Simulation summary

Task: estimate the TASK result for C on O's site near the interface of amorphous Al2O3 on β-Ga2O3(-201) (3.4 Å into the β-Ga2O3 from interface 1) (remark: one site in one model; includes a wider rearrangement of the stack; an unsure charge correction; its depth differs with its charge; the same calculation in HSE06 missed its lab check).
Answer: transition level above valence band of β-Ga2O3 (+4/+2) 1.88 eV

Q: What does TASK give for an O monovacancy close to the am-SiO2/beta-Ga2O3(-201) heterointerface (1.7 Å into the β-Ga2O3 from interface 1, at a site bonded to 3 Ga) (remark: one site in one model; a metastable level in HSE06; the same calculation in HSE06 missed its lab check)?
A: The transition level above valence band of β-Ga2O3 (+1/0) is 2.37 eV.